| crystal | system | functional | remark | result |
|---|---|---|---|---|
| Si3Ge (P-4m2) with N on 3.12% of the Ge sites (3.8×10²⁰ cm⁻³) | ordered alloy, periodic array of neutral dopants, at the undoped r2SCAN lattice, a competing form, site symmetry -42m | DFT-r2SCAN | not checked against measurements | energy relative to the preferred form with site symmetry m 0.23 eV; mean NN distance d<sub>NN</sub> of N 2.045 angstrom; off-site displacement of the nitrogen atom 0.00 angstrom |
| N-site-doped GaN (P63mc, [F]/([F]+[N]) = 2.78%, N_F = 1.2×10²¹ cm⁻³) | periodic array of neutral dopants, at the undoped r2SCAN lattice, fourth-lowest competing form, site symmetry 3m | DFT-r2SCAN | not checked against measurements | energy relative to the preferred form with site symmetry m 0.53 eV; mean NN distance d<sub>NN</sub> of F 2.180 angstrom; smallest interatomic separation between F and its nearest neighbors (NN) 2.004 angstrom; longest bond distance from F to its first coordination shell 2.708 angstrom; off-site displacement of the fluorine atom 0.88 angstrom |
| 2H-MoS2 (P63/mmc) with Br on 1% of the S sites (3.7×10²⁰ cm⁻³) | bulk layered crystal, periodic array of neutral dopants, at the undoped r2SCAN+rVV10 lattice, a competing form, site symmetry 3m | r²SCAN+rVV10 | not checked against measurements | energy relative to the preferred form with site symmetry m 0.04 eV; mean NN distance d<sub>NN</sub> of Br 2.634 angstrom; off-site displacement of the bromine atom 0.28 angstrom; mag. moment/dopant 0.94 Bohr magnetons |
| heavily N-doped Si<sub>3</sub>Ge (P-4m2) with 1.04% substitution on the Si sublattice (3.8×10²⁰ cm⁻³) | ordered alloy, periodic array of neutral dopants, site beside 4 Si, at the undoped r2SCAN lattice, a competing form, site symmetry -42m | DFT-r2SCAN | not checked against measurements | energy relative to the preferred form with site symmetry m 0.29 eV; mean NN distance d<sub>NN</sub> of N 2.046 angstrom; off-site displacement of the nitrogen atom 0.00 angstrom |
| W_Zn-doped MgZnO<sub>2</sub> (Pmc21) at 12.5% site fraction, 2.6×10²¹ W/cm³ | ordered alloy, periodic array of neutral dopants, at the undoped r2SCAN lattice, lowest competing form, site symmetry 1 | DFT-r2SCAN | not checked against measurements | energy relative to the preferred form with site symmetry m 0.16 eV; mean NN distance d<sub>NN</sub> of W 2.012 angstrom; smallest interatomic separation between W and its nearest neighbors (NN) 1.900 angstrom; longest bond distance from W to its first coordination shell 2.229 angstrom; off-site displacement of the tungsten atom 0.33 angstrom; mag. moment/dopant 2 Bohr magnetons |